{"compound": "BaTiO3(001) thin-film capacitor (polar tetragonal P4mm phase) with Rh-terminated RhAl(001) electrodes at zero bias (short circuit)", "system": "16 cation planes thick, ending in TiO2 below and BaO above, CsCl-type RhAl strained to fit the film, abrupt single-domain model, polarized toward the top interface, reached by spontaneous reversal from the opposite polarity", "method": "HSE06 band edges on the r2SCAN+rVV10 line-up", "remark": "this method missed its lab check; the electrode is strained by up to 5.7%", "electron barrier (interface that the polarization points away from) [eV]": 0.71, "electron barrier (interface that the polarization points toward) [eV]": 0.86, "hole barrier (interface that the polarization points away from) [eV]": 2.63, "hole barrier (interface that the polarization points toward) [eV]": 2.48}
{"compound": "a shorted capacitor of wurtzite Ga0.67Sc0.33N (0001) between Ti(0001) electrodes", "system": "8 cation planes thick, ordered alloy with zigzag chains of the rarer cation, hcp Ti strained to fit the film, single domain", "method": "spin-polarized r2SCAN+rVV10 on geometries relaxed without spin", "remark": "the same calculation in HSE06 missed its lab check; an electrode reconstructed; an interface reacted", "electron barrier (interface that the polarization points away from) [eV]": 1.01, "electron barrier (interface that the polarization points toward) [eV]": 1.60, "hole barrier (interface that the polarization points away from) [eV]": 2.47, "hole barrier (interface that the polarization points toward) [eV]": 1.88}
{"compound": "shorted parallel-plate capacitor made of (0001)-oriented WZ GaN and (111)-oriented, niobium-terminated NbN electrodes", "system": "slab spanning 8 cation planes, NaCl-structure NbN constrained to the film's in-plane lattice, one domain", "method": "PBEsol on r2SCAN+rVV10 geometries", "remark": "the same calculation in HSE06 missed its lab check; an interface reacted; a band edge is near the Fermi level in r2SCAN+rVV10, so carriers may spill into the film; in GaN, electron barriers came out too high and hole barriers too low", "electron barrier (interface that the polarization points away from) [eV]": 0.48, "electron barrier (interface that the polarization points toward) [eV]": -0.06, "hole barrier (interface that the polarization points away from) [eV]": 1.46, "hole barrier (interface that the polarization points toward) [eV]": 1.99}
{"compound": "shorted parallel-plate capacitor made of (0001)-oriented WZ Al0.67Sc0.33N and (111)-oriented, carbon-terminated TiC electrodes", "system": "monodomain ordered-alloy slab of 8 cation planes, minority cations forming zigzag chains, NaCl-structure TiC strained to be commensurate with the slab", "method": "r2SCAN+rVV10", "remark": "the same calculation in HSE06 missed its lab check; the electrode is strained by up to 7.1%; an electrode reconstructed; an interface reacted; a band edge is near the Fermi level in r2SCAN+rVV10, so carriers may spill into the film", "electron barrier (interface that the polarization points away from) [eV]": 2.88, "electron barrier (interface that the polarization points toward) [eV]": 1.37, "hole barrier (interface that the polarization points away from) [eV]": 0.01, "hole barrier (interface that the polarization points toward) [eV]": 1.53}
{"compound": "a shorted capacitor of wurtzite Al0.67Sc0.33N (0001) between Al(111) electrodes", "system": "8 cation planes thick, ordered alloy with zigzag chains of the rarer cation, fcc Al strained to fit the film, abrupt single-domain model, with 1/3 N removed for each outermost cation at its top interface, polarized away from the top interface", "method": "RPBE on r2SCAN+rVV10 geometries", "remark": "the same calculation in HSE06 missed its lab check", "electron barrier (interface that the polarization points away from) [eV]": 0.66, "electron barrier (interface that the polarization points toward) [eV]": 0.98, "hole barrier (interface that the polarization points away from) [eV]": 2.31, "hole barrier (interface that the polarization points toward) [eV]": 1.99}
{"compound": "shorted parallel-plate capacitor made of (0001)-oriented WZ Al0.75Sc0.25N and (111)-oriented, tantalum-terminated TaC electrodes", "system": "8 cation layers thick, ordered alloy with minority cations in zigzag chains, rock-salt TaC strained to match the film, abrupt interfaces, single domain", "method": "HSE06 band edges on the r2SCAN+rVV10 line-up", "remark": "this method missed its lab check", "electron barrier (interface that the polarization points away from) [eV]": 1.99, "electron barrier (interface that the polarization points toward) [eV]": 1.07, "hole barrier (interface that the polarization points away from) [eV]": 2.92, "hole barrier (interface that the polarization points toward) [eV]": 3.84}
{"compound": "tetragonal PbTiO3(001) film (space group P4mm) between two short-circuited RuO2-terminated SrRuO3(001) electrodes", "system": "t_FE = 21 cation layers, PbO-terminated, cubic perovskite SrRuO3 strained to the FE lattice, sharp interfaces, single domain", "method": "LDA on r2SCAN+rVV10 geometries", "remark": "the same calculation in HSE06 missed its lab check; carriers spilled into the film in r2SCAN+rVV10, so barriers and fields reflect a pinned band edge, not the interface", "electron barrier (interface that the polarization points away from) [eV]": 1.00, "electron barrier (interface that the polarization points toward) [eV]": -0.19, "hole barrier (interface that the polarization points away from) [eV]": 0.60, "hole barrier (interface that the polarization points toward) [eV]": 1.79}
{"compound": "short-circuited Ru(0001)/wurtzite GaN(0001)/Ru(0001) capacitor", "system": "8 cation planes thick, hcp Ru strained to fit the film, abrupt single-domain model", "method": "PBEsol with a finer k-mesh on r2SCAN+rVV10 geometries", "remark": "the same calculation in HSE06 missed its lab check; in GaN, electron barriers came out too high and hole barriers too low", "electron barrier (interface that the polarization points away from) [eV]": 0.75, "electron barrier (interface that the polarization points toward) [eV]": 1.22, "hole barrier (interface that the polarization points away from) [eV]": 1.14, "hole barrier (interface that the polarization points toward) [eV]": 0.67}
{"compound": "polar Pca2_1 Hf0.5Zr0.5O2(001) slab between the (110) faces of two molybdenum electrodes shorted together", "system": "8 cation layers, chemically ordered alloy, -2% biaxial epitaxial strain, body-centered cubic Mo strained into lattice match with the film, sharp-interface monodomain model, P relative to Fm-3m fluorite", "method": "RPBE on r2SCAN+rVV10 geometries", "remark": "the same calculation in HSE06 missed its lab check", "electron barrier (interface that the polarization points away from) [eV]": 1.67, "electron barrier (interface that the polarization points toward) [eV]": 1.74, "hole barrier (interface that the polarization points away from) [eV]": 2.49, "hole barrier (interface that the polarization points toward) [eV]": 2.41}
{"compound": "a shorted capacitor of wurtzite GaN (0001) between Ir(111) electrodes", "system": "8 cation planes thick, fcc Ir strained to fit the film, abrupt single-domain model", "method": "r2SCAN+rVV10", "remark": "the same calculation in HSE06 missed its lab check; in GaN, electron barriers came out too high and hole barriers too low", "electron barrier (interface that the polarization points away from) [eV]": 1.09, "electron barrier (interface that the polarization points toward) [eV]": 1.64, "hole barrier (interface that the polarization points away from) [eV]": 1.23, "hole barrier (interface that the polarization points toward) [eV]": 0.67}
{"compound": "polar Pca2_1 Hf0.5Zr0.5O2(001) slab between the (110) faces of two nickel electrodes shorted together", "system": "film thickness 8 cation planes, chemically ordered alloy, face-centered cubic nickel strained in-plane to match the film, atomically sharp interfaces, single-domain state, P measured from cubic fluorite", "method": "PBEsol on r2SCAN+rVV10 geometries", "remark": "the same calculation in HSE06 missed its lab check", "electron barrier (interface that the polarization points away from) [eV]": 1.67, "electron barrier (interface that the polarization points toward) [eV]": 2.19, "hole barrier (interface that the polarization points away from) [eV]": 2.39, "hole barrier (interface that the polarization points toward) [eV]": 1.87}
{"compound": "short-circuited Pt/PbTiO3/Pt heterostructure (tetragonal P4mm film, all layers (001)-oriented)", "system": "17 cation planes thick, ending in PbO, fcc Pt strained to fit the film, abrupt single-domain model, with Ca in place of all the outermost cations at its top interface, polarized toward the top interface", "method": "TASK on r2SCAN+rVV10 geometries", "remark": "the same calculation in HSE06 missed its lab check; carriers spilled into the film in r2SCAN+rVV10, so barriers and fields reflect a pinned band edge, not the interface", "electron barrier (interface that the polarization points away from) [eV]": 1.28, "electron barrier (interface that the polarization points toward) [eV]": -0.36, "hole barrier (interface that the polarization points away from) [eV]": 1.18, "hole barrier (interface that the polarization points toward) [eV]": 2.82}
{"compound": "polar Pca2_1 Hf0.5Zr0.5O2(111) slab between the (0001) faces of two ruthenium electrodes shorted together", "system": "6 cation planes thick, ordered alloy, hcp Ru strained to fit the film, abrupt single-domain model, polarization counted from cubic fluorite, with 1/4 O removed for each outermost cation at its top interface, polarized away from the top interface", "method": "PBEsol with a finer k-mesh on r2SCAN+rVV10 geometries", "remark": "the same calculation in HSE06 missed its lab check", "electron barrier (interface that the polarization points away from) [eV]": 1.41, "electron barrier (interface that the polarization points toward) [eV]": 1.74, "hole barrier (interface that the polarization points away from) [eV]": 2.60, "hole barrier (interface that the polarization points toward) [eV]": 2.27}
{"compound": "shorted parallel-plate capacitor made of (0001)-oriented WZ GaN and (111)-oriented, tantalum-terminated TaN electrodes", "system": "slab spanning 8 cation planes, NaCl-structure TaN constrained to the film's in-plane lattice, one domain", "method": "self-consistent HSE06 on r2SCAN+rVV10 geometries", "remark": "the same calculation in HSE06 missed its lab check; an interface reacted; a band edge is near the Fermi level in r2SCAN+rVV10, so carriers may spill into the film; in GaN, electron barriers came out too high and hole barriers too low; a hybrid is unreliable in the metal", "electron barrier (interface that the polarization points away from) [eV]": 0.87, "electron barrier (interface that the polarization points toward) [eV]": 0.55, "hole barrier (interface that the polarization points away from) [eV]": 2.40, "hole barrier (interface that the polarization points toward) [eV]": 2.72}
{"compound": "a shorted capacitor of polar (Pca21) Hf0.5Zr0.5O2 (001) between W(110) electrodes", "system": "8 cation planes thick, ordered alloy, bcc W strained to fit the film, abrupt single-domain model, polarization counted from cubic fluorite, with W in place of all the outermost cations and 1 O added for each outermost cation at its top interface, polarized away from the top interface", "method": "LDA on r2SCAN+rVV10 geometries", "remark": "the same calculation in HSE06 missed its lab check; the film became distorted at an interface", "electron barrier (interface that the polarization points away from) [eV]": 1.95, "electron barrier (interface that the polarization points toward) [eV]": 1.66, "hole barrier (interface that the polarization points away from) [eV]": 2.08, "hole barrier (interface that the polarization points toward) [eV]": 2.36}
{"compound": "shorted parallel-plate capacitor made of (0001)-oriented WZ AlN and (001)-oriented, aluminum-terminated CoAl electrodes", "system": "idealized single-domain stack with sharp interfaces, film of 8 cation planes, its in-plane lattice imposed on CoAl (CsCl prototype)", "method": "PBEsol on r2SCAN+rVV10 geometries", "remark": "the same calculation in HSE06 missed its lab check", "electron barrier (interface that the polarization points away from) [eV]": 1.37, "electron barrier (interface that the polarization points toward) [eV]": 2.41, "hole barrier (interface that the polarization points away from) [eV]": 2.88, "hole barrier (interface that the polarization points toward) [eV]": 1.84}
{"compound": "short-circuited Pt/BaTiO3/Pt heterostructure (tetragonal P4mm film, all layers (001)-oriented)", "system": "17 cation layers, TiO2-terminated, -2% biaxial strain, fcc Pt strained to match the film, abrupt interfaces, single domain", "method": "r2SCAN+rVV10", "remark": "the same calculation in HSE06 missed its lab check; sensitive to the k-mesh; carriers spilled into the film in r2SCAN+rVV10, so barriers and fields reflect a pinned band edge, not the interface", "electron barrier (interface that the polarization points away from) [eV]": 0.53, "electron barrier (interface that the polarization points toward) [eV]": -0.25, "hole barrier (interface that the polarization points away from) [eV]": 1.75, "hole barrier (interface that the polarization points toward) [eV]": 2.53}
{"compound": "ferroelectric o-phase (Pca21) HfO2 (001) layer between two grounded Zr-terminated ZrN (111) contacts", "system": "thickness: 8 cation planes, electrodes: ZrN (B1) strained to the film, model: abrupt single-domain, P reference: cubic fluorite", "method": "RPBE on r2SCAN+rVV10 geometries", "remark": "the same calculation in HSE06 missed its lab check; the electrode is strained by up to 6.9%", "electron barrier (interface that the polarization points away from) [eV]": 1.09, "electron barrier (interface that the polarization points toward) [eV]": 0.62, "hole barrier (interface that the polarization points away from) [eV]": 3.43, "hole barrier (interface that the polarization points toward) [eV]": 3.91}
{"compound": "a shorted capacitor of polar (Pca21) Hf0.5Zr0.5O2 (001) between Ti-ended TiN(111) electrodes", "system": "8 cation planes thick, ordered alloy, rock-salt TiN strained to fit the film, abrupt single-domain model, polarization counted from cubic fluorite, with 1/2 N added for each outermost cation at its top interface, polarized toward the top interface", "method": "LDA on r2SCAN+rVV10 geometries", "remark": "the same calculation in HSE06 missed its lab check; a band edge is near the Fermi level in r2SCAN+rVV10, so carriers may spill into the film", "electron barrier (interface that the polarization points away from) [eV]": 0.66, "electron barrier (interface that the polarization points toward) [eV]": 0.28, "hole barrier (interface that the polarization points away from) [eV]": 3.30, "hole barrier (interface that the polarization points toward) [eV]": 3.68}
{"compound": "shorted MIM structure with VN(001) plates and a (001)-oriented P4mm KNbO3 insulator", "system": "17 cation planes thick, ending in KO, rock-salt VN strained to fit the film, abrupt single-domain model, polarity named as it started", "method": "PBEsol with a finer k-mesh on r2SCAN+rVV10 geometries", "remark": "the same calculation in HSE06 missed its lab check; the film lost most of its polarization as it relaxed; carriers spilled into the film in r2SCAN+rVV10, so barriers and fields reflect a pinned band edge, not the interface; rough, as the potential in the film isn't linear", "electron barrier (interface that the polarization points away from) [eV]": -0.49, "electron barrier (interface that the polarization points toward) [eV]": -0.54, "hole barrier (interface that the polarization points away from) [eV]": 2.00, "hole barrier (interface that the polarization points toward) [eV]": 2.04}
{"compound": "ferroelectric o-phase (Pca21) ZrO2 (001) layer between two grounded N-terminated VN (111) contacts", "system": "thickness: 8 cation planes, electrodes: VN (B1) strained to the film, model: abrupt single-domain, P reference: cubic fluorite", "method": "HSE06 band edges on the r2SCAN+rVV10 line-up", "remark": "this method missed its lab check; the electrode is strained by up to 5.0%; an electrode reconstructed", "electron barrier (interface that the polarization points away from) [eV]": 2.46, "electron barrier (interface that the polarization points toward) [eV]": 2.95, "hole barrier (interface that the polarization points away from) [eV]": 3.12, "hole barrier (interface that the polarization points toward) [eV]": 2.63}
{"compound": "PbTiO3(001) thin-film capacitor (polar tetragonal P4mm phase) with Rh-terminated RhAl(001) electrodes at zero bias (short circuit)", "system": "16 cation planes thick, ending in TiO2 below and PbO above, CsCl-type RhAl strained to fit the film, abrupt single-domain model, polarized toward the top interface", "method": "r2SCAN+rVV10", "remark": "the same calculation in HSE06 missed its lab check; the electrode is strained by up to 7.8%", "electron barrier (interface that the polarization points away from) [eV]": 0.98, "electron barrier (interface that the polarization points toward) [eV]": 0.70, "hole barrier (interface that the polarization points away from) [eV]": 1.05, "hole barrier (interface that the polarization points toward) [eV]": 1.33}
{"compound": "BaTiO3(001) thin-film capacitor (polar tetragonal P4mm phase) with Ir-terminated IrAl(001) electrodes at zero bias (short circuit)", "system": "ferroelectric thickness 17 cation layers, TiO2 terminal planes, CsCl-structure IrAl contacts strained to match the film, ideally abrupt interfaces, one domain", "method": "LDA on r2SCAN+rVV10 geometries", "remark": "the same calculation in HSE06 missed its lab check; the electrode is strained by up to 6.2%; carriers spilled into the film in r2SCAN+rVV10, so barriers and fields reflect a pinned band edge, not the interface", "electron barrier (interface that the polarization points away from) [eV]": 0.16, "electron barrier (interface that the polarization points toward) [eV]": -0.27, "hole barrier (interface that the polarization points away from) [eV]": 1.61, "hole barrier (interface that the polarization points toward) [eV]": 2.03}
{"compound": "polar Pca2_1 Hf0.5Zr0.5O2(001) slab between the (110) faces of two rhodium electrodes shorted together", "system": "film thickness 8 cation planes, chemically ordered alloy, face-centered cubic rhodium strained in-plane to match the film, atomically sharp interfaces, single-domain state, P measured from cubic fluorite", "method": "HSE06 band edges on the r2SCAN+rVV10 line-up", "remark": "this method missed its lab check", "electron barrier (interface that the polarization points away from) [eV]": 2.81, "electron barrier (interface that the polarization points toward) [eV]": 2.92, "hole barrier (interface that the polarization points away from) [eV]": 2.95, "hole barrier (interface that the polarization points toward) [eV]": 2.85}